Computed values

Compound; Space group; System; Theory; Remark; Result; experiment
•N≡Ga3 center near the interface of Si3N4 on GaN(1-100); -; distance from interface 1 into the GaN: 0.8 Å; HSE06; "one site in one model; this method missed its lab check"; isotropic N-14 hyperfine coupling of the atom with the most spin (charge state +1) 17.0 MHz; -
a-In–Ga–Zn–O with cation ratio In:Ga:Zn = 1:2:1; -; "O atom (bonded to 2 In, 1 Ga and 1 Zn; 2.97 Å from the defect) at interstitial H (charge -1; as a hydroxyl; nearest metals Ga at 2.5 Å, In at 2.7 Å, In at 3.0 Å, Ga at 3.1 Å and Zn at 3.1 Å)"; LAK on r2SCAN geometries; "such values missed their lab check; a learned potential made the glass; it may ionize in a larger cell; metals trap two of the electrons, and in HSE06 such forms are almost never as stable as charge +1"; quadrupole coupling C_Q of ¹⁷O 2.35 MHz; -
heavily doped InSb (F-43m) with 3.12% substitution of Sb by As ([As] = 4.5×10²⁰ cm⁻³); -; neutral dopants in a periodic supercell, lattice constants fixed at the undoped r2SCAN+rVV10 values, without SOC; LAK on r2SCAN geometries; not checked against measurements; dopant scattering potential for electrons (rms matrix element times cell volume, between states 0.83 Å⁻¹ apart and 0.74 eV from the band edge) 120 eV Å³; -
aqueous-phase rupture of the Sn–O linkage by HCl in a tin-oxo photoresist modeled as the cluster Sn(CH3)2(OH)-OSn(OH)2CH3; -; pathway with the new ligand coordinating to the metal first, 3 additional explicit waters, preformed etchant complex at 1 mol/L; ωB97M-V/SMD//B3LYP-D4; "this method missed its lab check; the change with temperature is unreliable; the vibrations don't confirm a saddle; a lower path may exist; the metal has fewer neighbors than in many solids, so may react far more easily than its film; the metal may hold too few waters; ωB97M-V's barriers on metals are below measured ones; forms with a further bridge, which can be much lower, were left out"; "Gibbs energy barrier at 80 °C (largest rise from the reactants or any minimum reached first) 23.6 kJ/mol; log10 of the Eyring rate per bond in s⁻¹ (80 °C, 1 mol/L of preassociated etchant) 9.4"; -
zinc blende ZnS; No. 216; Cr incorporated on the Zn sublattice (CrZn), lowest-energy configuration for each charge state; r2SCAN; not checked against measurements; "transition level above valence band (0/-1) 2.12 eV; pressure coefficient of the transition level's height above the valence band (0/-1) -2 meV/GPa; pressure coefficient of the transition level's depth below the conduction band (0/-1) 61 meV/GPa"; ZnS (phase not stated): defect level above the valence band 2.78 eV (for Cr, single acceptor (0/-), optical value)
InGaZnO4 (space group R3m) doped with 1.4×10²¹ cm⁻³ Ce on 11.1% of the Zn sites; -; crystalline, separate Ga and Zn layers, periodic dopants (q = 0), undoped r2SCAN cell, w/o SOC; r2SCAN; not checked against measurements; "shift of the valence band edge on doping (aligned at the host's cores) -0.192 eV; spectral weight kept by the valence band edge 78 %; share of the valence band edge on Ce 0.4 %; spin splitting of the valence band edge (minority minus majority) 0.001 eV; shift of the conduction band edge on doping (aligned at the host's cores) 0.025 eV; spectral weight kept by the conduction band edge 94 %"; -
near-interfacial oxygen vacancy in the Al2O3/Al0.25Ga0.75N(0001) system; -; 1.1 Å into the amorphous Al2O3 from interface 1, the Ga face, (0001), of Al0.25Ga0.75N against Al2O3, total charge +2, reaction: H in the O vacancy + H on a nearby anion → the vacancy + H2; HSE06 + transition-state theory with a kT/h prefactor; "one path at one site in one model; not checked against measurements"; "log10 of the zero-point-corrected reverse rate per second (at 125 °C) 9.9; log10 of the zero-point-corrected reverse rate per second (at 400 °C) 11.4"; -
α-Al2O3; R-3c; La on Al's site next to a vacancy of O, charge -1, spin 1/2, about C1 symmetry, nucleus: Al with 5 O at 1.82 to 2.06 Å, 2.76 Å from the atom with the most spin; HSE06; the isotropic part lacks core polarization; "principal ²⁷Al hyperfine value (smallest in size) 614 MHz; principal ²⁷Al hyperfine value (middle in size) 615 MHz; principal ²⁷Al hyperfine value (largest in size) 699 MHz"; -
pristine (110) facet of Ta; -; ordered monolayer of the carboxylic acid C7HF5O2 (R-COOH → RCOO* + ½ H2, R = pentafluorophenyl), surface density 4.35 molecules per nm², 2 in each cell; rev-vdW-DF2; "this kind of calculation missed its lab check; such changes were mostly too negative; a carboxylate has bent over, and binds through its carbon too"; change in work function on coating 0.43 eV; -
Zn at the Σ7 (111) twist grain boundary in fcc Cu; -; one solute atom per 1.16 nm²; r2SCAN; only its sign was checked against measurements; "Rice-Wang change in the work of separation per solute atom (negative if embrittling) (solute at its most stable site on either fracture surface) -0.20 eV; change in the work of separation per area (solute at its most stable site on either fracture surface) -0.03 J/m²"; -
gas-phase dissociative electron attachment e⁻ + Y(NEtMe)2(OH) → Y(NEtMe)(OH)⁻ + NEtMe; -; -; r2SCAN-D4//ωB97X-D3(BJ); not checked against measurements; thermochemical threshold energy at 0 K 2.69 eV; -
aqueous-phase scission of the aluminum–oxygen bond in AlF2(H2O)-OAl(OH)2(H2O) (a molecular model for Al2O3) by the OH⁻ ion; -; hydrolysis reaction, 3 additional explicit waters, etchant concentration 1 mol/L; LC-ωPBE-D3(BJ)/SMD//B3LYP-D4; "this method missed its lab check; the change with temperature is unreliable; the metal has fewer neighbors than in many solids, so may react far more easily than its film; the metal may hold too few waters; ωB97M-V's barriers on metals are below measured ones; forms with a further bridge, which can be much lower, were left out"; log10 of the Eyring rate per bond in s⁻¹ (80 °C, 1 mol/L of etchant) 10.0; -
pristine wurtzite ZnO(10-10); -; ligand transfer O* + SiF4 → O-SiF3* + F*, which hands F to a top Zn atom (originally bonded to 3 O), 1.34 nm² slab cell; HSE06-D3(BJ)//r2SCAN+rVV10; "not checked against measurements; a higher saddle may lie on the way; the saddle covers only a later part of the step; the saddle covers only part of the step"; reverse barrier 0.01 eV; -
zinc-blende CdTe; F-43m; Pb on Cd's site; r2SCAN+rVV10 with HSE06 band edges; "a further charge may be stable; a charge may not be stable"; highest stable charge 2 e; -
initially bare tetragonal SrTiO3(001), SrO-ended, after adsorbing 5.0 HF per nm²; -; removal of one surface atom as SrF2(g), 1.21 nm² cell; RPBE//r2SCAN+rVV10; "not checked against measurements; a rebuilt layer, which a real surface needn't reach; an upper bound"; removal energy (at the easiest site found, with any ligands taken from the surface) 3.15 eV; -
reaction Ir(MeCp)(cod)* → Ir(cyclo[C(CH2)CHCHCHCH])(cod)* + H* on Ir(211) precovered with 7.7 NH per nm²; -; 1.82 nm² cell, cod: 1,5-cyclooctadiene; r2SCAN+rVV10//rev-vdW-DF2; "the same calculation in rev-vdW-DF2 missed its lab check on clean surfaces' barriers; it binds differently on the clean surface"; energy of the transition state less that on the clean surface, both relative to the gas 4.75 eV; -
low-density amorphous structure of InGaZnO4 at 4.75 grams per cubic centimetre; -; O atom (neighbours Ga at 1.87 Å (which has 5 O), Ga at 1.87 Å (4 O), Ga at 1.96 Å (5 O)), undefected host, quenched structure no. 7, broadening width 1 eV, energies corrected to reproduce the experimental peak in ZnO; LAK with a full core hole on r2SCAN geometries; "such values missed their lab check; a learned potential made the glass"; "onset of the O K-edge absorption (where the cross-section reaches 0.25 Mb) 533.27 eV; centroid of the O K-edge absorption (over 528 to 548 eV) 538.76 eV; peak energy of the O K-edge absorption (1st of 2 peaks) 535.0 eV; peak energy of the O K-edge absorption (2nd of 2 peaks) 537.5 eV"; -
a-In–Ga–Zn–O with cation ratio In:Ga:Zn = 2:3:1; -; O atom (bonded to 2 In, 1 Ga and 1 Zn at 1.87 to 2.23 Å), quenched structure 8, no defects; LAK on r2SCAN geometries; "such values missed their lab check; a learned potential made the glass"; quadrupole coupling C_Q of ¹⁷O 2.76 MHz; -
one Cu atom adsorbed on the Al(111) slab with an applied equibiaxial tensile strain of 1.5%; -; -; transition-state theory on PBEsol with r2SCAN+rVV10's prefactor; "not checked against measurements; only a scale, as the barrier is under 3 kT"; "rate per path of hopping in the easiest direction (25 °C) 7.7e+11 s⁻¹; rate per path of hopping in the easiest direction (100 °C) 1e+12 s⁻¹; rate per path of hopping in the easiest direction (250 °C) 1.3e+12 s⁻¹; rate per path of hopping in the easiest direction (400 °C) 1.6e+12 s⁻¹"; -
body-centered cubic wolfram; -; vacancy-mediated Mo diffusion on the W sublattice, path: the lowest for long-range travel; RPBE; "a rival form or path lies close; the same calculation in PBEsol missed its lab check"; "lowest principal value of the saddle's elastic dipole less the ground state's orientation average (positive if it expands the crystal) -4.3 eV; middle principal value of the saddle's elastic dipole less the ground state's orientation average (positive if it expands the crystal) 4.4 eV; highest principal value of the saddle's elastic dipole less the ground state's orientation average (positive if it expands the crystal) 4.4 eV"; -
amorphous HfO2 with an OH coverage of 6.7 nm⁻²; -; etch step *Hf + *OH + HCl(g) → *Hf-Cl + H2O(g) (HCl turning OH into H2O), 1.19 nm² slab cell; ωB97M-V//r2SCAN+rVV10; "not checked against measurements; one patch of a glass that a learned potential made"; "reaction energy (from the separated reactants to the separated products) 0.64 eV; reaction energy (from the separated reactants to the separated products, at the best site found) -0.71 eV; reaction energy (from the separated reactants to the adsorbed products, before desorption) -0.55 eV"; -
reaction Cu(C2H4)* → Cu* + C2H4* on Al/Cu-terminated η2-CuAl(001) (axes b < c < a); -; -; harmonic transition-state theory on RPBE//rev-vdW-DF2; -; "log10 of the forward rate constant in s⁻¹ (200 °C) 6.4; log10 of the forward rate constant in s⁻¹ (300 °C) 7.5; log10 of the forward rate constant in s⁻¹ (400 °C) 8.2; log10 of the backward rate constant in s⁻¹ (300 °C, per site at unit coverages) 5.9"; -
beta-Si3N4; P63/m; C on Si's site next to Ge on Si's site, charge -1, spin 1/2, about C1 symmetry, nucleus: Ge with 4 N at 1.81 to 1.88 Å, part of the defect, 3.02 Å from the atom with the most spin; r2SCAN on HSE06 geometries; the isotropic part lacks core polarization; "isotropic ⁷³Ge hyperfine coupling a -90.7 MHz; axial ⁷³Ge hyperfine coupling b (A∥ = a + 2b) -2.55 MHz"; -
(001)-oriented monoclinic HfO2 on amorphous SiO2; -; "O atom (bonded to 1 Si at 1.58 Å and 1 Hf at 2.01 Å with an angle of 117°; 3.4 Å from the defect's centre; 0.3 Å into the amorphous SiO2 from the interface) at an O vacancy with 2 Al in place of 2 Hf beside it (charge +2; 1.2 Å into the monoclinic HfO2 from the interface) in a stack"; r2SCAN ΔSCF on HSE06 geometries; "atoms' shifts narrowly missed their lab check; one small model of the interface; atoms move off their sites"; core-level O 1s binding-energy shift (relative to the same atom without the defect) -0.06 eV; -
GaP (110) surface, no adsorbates; -; "etch step (*P)2(*PH)GaBr → the surface without it + GaBr(g) (GaBr leaving; once the site has reacted with 1 HBr), 1.25 nm² slab cell"; r2SCAN+rVV10; "not checked against measurements; a spin crossing wasn't calculated; a structure isn't fully relaxed; it's only for a move to another site; its electronic state is in doubt; the saddle may be that of another motion"; "activation barrier 3.13 eV; reverse barrier (from the adsorbed products) 1.12 eV"; -
the reaction CH3OH* → CH3O* + H* on Mo(110) precovered with 2.3 acac per nm²; -; 1.75 nm² cell, acac: acetylacetonate; optB88-vdW//rev-vdW-DF2; "the same calculation in rev-vdW-DF2 missed its lab check on clean surfaces' barriers; the layer has a lower arrangement that the search missed; the barrier may be too high, as the path starts above the reactants' lowest state; any barrier to entering the layer is left out"; energy of the transition state relative to the gas-phase reactant -0.19 eV; -
one Mn atom adsorbed on the Pt(111) slab with an applied equibiaxial tensile strain of 3%; -; -; r2SCAN+rVV10; "not checked against measurements; the slab's magnetism may be an artefact"; hopping diffusion barrier in the easiest direction 0.153 eV; -
OH-terminated MgO(111) with a bridging OH density of 13.1 nm⁻²; -; "F atom (in CF; bonded to C) of reacted CF2 (split into CHFO (with OH from the slab, with no bond to the surface) and F (on Mg)), surface coverage 1.09 nm⁻²"; r2SCAN on r2SCAN+rVV10 geometries; other products may be lower; Bader charge of F (ground state) -0.69 e; -
WF6 adsorbed on Si-terminated tetragonal WSi2(112) precovered with 18.5 W per nm²; -; 1.24 nm² cell; rev-vdW-DF2; "an adsorbed state may be short-lived; it may split as it lands; the layer is metastable"; "net Bader charge on the adsorbate -1.93 e; work function change on adsorption 0.69 eV; highest harmonic wavenumber of the adsorbate 581 cm-1"; -
reaction Cu(hfac)(cod)* → Cu(CF3C(O)CC(CF3)O)(cod)* + H* on Al-terminated θ-CuAl2(001) precovered with 1.6 hfac per nm²; -; 1.83 nm² cell, cod: 1,5-cyclooctadiene, hfac: hexafluoroacetylacetonate; rev-vdW-DF2; "this method missed its lab check on clean surfaces' barriers; the surface itself rearranges; the layer rearranges into a higher form than its reference, and a lower one may exist; an adsorbed state may be short-lived; it may split as it lands"; activation barrier from the adsorbed reactant 2.19 eV; -
α-gallium mononitride; -; vacancy-S pair (VN–SN), charge +1, C1 symmetry, local vibrational mode: the 3rd highest of 3, in a phonon gap; r2SCAN; its lab check passed, but had no case like this; "harmonic wavenumber 364 cm-1; harmonic wavenumber (³⁴S in place of ³²S at the defect's S) 356 cm-1"; -
aq. reaction producing SiH2(OH)(ONH2) + PH3 from NH2OH + SiH2(OH)(PH2); -; 1 mol dm⁻³ in pure water, undissociated forms, no explicit solvent; LC-ωPBE-D3(BJ)/SMD//B3LYP-D4; checked against only a few measurements; Gibbs energy of reaction at 25 °C -66.1 kJ/mol; -